Within DD-PBE0 on HSE06 geometries, B on Ga's site next to Mn on Ga's site in wurtzite GaN [P63mc] (charge +2, spin 1, about Cs symmetry, nucleus: B with 3 N at 1.53 Å, part of the defect, 3.64 Å from the atom with the most spin) is found to have an isotropic component of the boron-11 hyperfine interaction of -0.14 MHz, an axial part b of the boron-11 hyperfine tensor (where A∥ = a + 2b) of 0.53 MHz, a nuclear quadrupole coupling constant of ¹¹B of 3.58 MHz and a spin density integrated over the atom's Voronoi cell of 0.002 electrons.
Within PBEsol on HSE06 geometries, C on B's site next to a vacancy of N in h-BN [P63/mmc] (at the measured lattice, charge -1, spin 1/2, about C1 symmetry, nucleus: B with 3 N at 1.42 to 1.47 Å, 2.42 Å from the atom with the most spin) (remark: this charge is never the stable one) is found to have an isotropic component of the boron-11 hyperfine interaction of -0.01 MHz, an axial part b of the boron-11 hyperfine tensor (where A∥ = a + 2b) of 1.94 MHz, a nuclear quadrupole coupling constant of ¹¹B of 3.41 MHz and a spin density integrated over the atom's Voronoi cell of 0.033 electrons.
A nearest-neighbor B_C–B_Si pair in 3C-silicon carbide (3C polytype, charge -1, spin 1/2, about C3v symmetry, nucleus: B with 3 Si at 1.93 Å and 1 B at 2.06 Å, part of the defect and with the most spin) was studied in PBEsol on HSE06 geometries, where its isotropic component of the boron-11 hyperfine interaction equals 44.6 MHz, its axial part b of the boron-11 hyperfine tensor (where A∥ = a + 2b) equals 21.3 MHz, its nuclear quadrupole coupling constant of ¹¹B equals 2.30 MHz and its spin density integrated over the atom's Voronoi cell equals 0.322 electrons.
Within PBEsol on HSE06 geometries, a nearest-neighbor B_Al–N_i pair in w-aluminum nitride (charge +1, spin 1, about Cs symmetry, nucleus: B with 4 N at 1.61 to 1.63 Å, part of the defect, 1.62 Å from the atom with the most spin) (remark: the ground state is unsure) is found to have an isotropic component of the boron-11 hyperfine interaction of 13.2 MHz, an axial part b of the boron-11 hyperfine tensor (where A∥ = a + 2b) of 4.73 MHz, a nuclear quadrupole coupling constant of ¹¹B of 1.03 MHz and a spin density integrated over the atom's Voronoi cell of 0.056 electrons.
B on Mg's site next to N on O's site in MgO [Fm-3m] (charge -1, spin 1/2, about Cs symmetry, nucleus: B with 1 N at 1.42 Å, 1 O at 1.50 Å and 1 Mg at 2.38 Å, part of the defect and with the most spin) was studied in HSE06 hybrid DFT (remark: this charge is never the stable one; in a test radical the isotropic part was over 25% off the all-electron value), where its isotropic component of the boron-11 hyperfine interaction equals 771 MHz and its axial part b of the boron-11 hyperfine tensor (where A∥ = a + 2b) equals 33.6 MHz.
Within PBEsol on HSE06 geometries, a nearest-neighbor B_Si–N_O pair in zircon-type hafnium silicate (charge -1, spin 1/2, about Cs symmetry, nucleus: B with 3 O at 1.50 to 1.51 Å and 1 N at 1.55 Å, part of the defect, 1.55 Å from the atom with the most spin) is found to have an isotropic component of the boron-11 hyperfine interaction of -19.1 MHz, an axial part b of the boron-11 hyperfine tensor (where A∥ = a + 2b) of 2.78 MHz, a nuclear quadrupole coupling constant of ¹¹B of -0.63 MHz and a spin density integrated over the atom's Voronoi cell of 0.001 electrons.